With PBEsol, we obtain for ordered ZnS₀.₅Se₀.₅ (P3m1) (pressurized to 1 GPa) (remark: without LO-TO splitting) a highest phonon wavenumber at q = 0 (without LO–TO splitting) of 310 1/cm. Calculations on Pt₇Zr (Fm-3m) with HSE06 (remark: without LO-TO splitting) yield a highest phonon wavenumber at q = 0 (without LO–TO splitting) of 188 1/cm. Calculations on CoMn₂Pt₉ (P-3m1) with r²SCAN (remark: not the ground state; without LO-TO splitting) yield a highest phonon wavenumber at q = 0 (without LO–TO splitting) of 211 1/cm. With r²SCAN, we obtain for NaHg2GaTe4 (I-42m) (remark: without LO-TO splitting) a highest phonon wavenumber at q = 0 (without LO–TO splitting) of 202 1/cm.